DFT results

With r²SCAN+U, we obtain for trigonal WMo2O6 in P-31m, #162 an energy of the lowest non-ferromagnetic order relative to the ferromagnetic state of -377.1 meV per magnetic atom.
With r²SCAN+U, we obtain for ilmenite-type NiMnO3 an energy of the lowest non-ferromagnetic order relative to the ferromagnetic state of -62 meV per magnetic atom.
Calculations on trigonal KFe(SeO3)2 in P-3m1, #164 with r²SCAN+U yield an energy of the lowest non-ferromagnetic order relative to the ferromagnetic state of -20 meV per magnetic atom.
With r²SCAN+U, we obtain for orthorhombic CuPd3O4 in Pmna, #53 an energy of the lowest non-ferromagnetic order relative to the ferromagnetic state of -32 meV per magnetic atom.
Calculations on ScMnCo4Al2 in P4/mmm with r2SCAN meta-GGA yield an energy of the lowest non-ferromagnetic order relative to the ferromagnetic state of -15 meV per magnetic atom.
Calculations on monoclinic RuVO4 in Pc, #7 with r2SCAN meta-GGA yield an energy of the lowest non-ferromagnetic order relative to the ferromagnetic state of -12 meV per magnetic atom.
With r2SCAN meta-GGA, we obtain for TiTaVO6 in P42nm (remark: the magnetic order is undecided) an energy of the lowest non-ferromagnetic order relative to the ferromagnetic state of -3 meV per magnetic atom.
With r2SCAN meta-GGA, we obtain for MgMnPd in P4/nmm an energy of the lowest non-ferromagnetic order relative to the ferromagnetic state of -197 meV per magnetic atom.
With r2SCAN meta-GGA, we obtain for orthorhombic MgMnV(BO3)2 in Pnn2, #34 an energy of the lowest non-ferromagnetic order relative to the ferromagnetic state of -62 meV per magnetic atom.
Calculations on rhombohedral TiNb3 in R-3m, #166 with r2SCAN meta-GGA (remark: the magnetic order is undecided) yield an energy of the lowest non-ferromagnetic order relative to the ferromagnetic state of -3 meV per magnetic atom.
With r²SCAN+U, we obtain for cubic CsTlNi2Cr3O12 in P2_13, #198 (remark: the magnetic order is undecided) an energy of the lowest non-ferromagnetic order relative to the ferromagnetic state of -1 meV per magnetic atom.
Calculations on orthorhombic vanadium dioxide in Pbca, #61 with r²SCAN+U yield an energy of the lowest non-ferromagnetic order relative to the ferromagnetic state of 16 meV per magnetic atom.
With r²SCAN+U, we obtain for orthorhombic CaCu2O3 in Cmmm, #65 an energy of the lowest non-ferromagnetic order relative to the ferromagnetic state of -167 meV per magnetic atom.
With r2SCAN meta-GGA, we obtain for trigonal silver chromium thiophosphate in P312, #149 an energy of the lowest non-ferromagnetic order relative to the ferromagnetic state of 1 meV per magnetic atom.
Calculations on tetragonal Li5Ti8O16 in P-42m, #111 with r2SCAN meta-GGA (remark: the magnetic order is undecided) yield an energy of the lowest non-ferromagnetic order relative to the ferromagnetic state of 4 meV per magnetic atom.
Calculations on monoclinic Ag5Mn4Ga5CrTe15 in Cm, #8 with HSE06 hybrid DFT (remark: the magnetic order is undecided) yield an energy of the lowest non-ferromagnetic order relative to the ferromagnetic state of -22 meV per magnetic atom.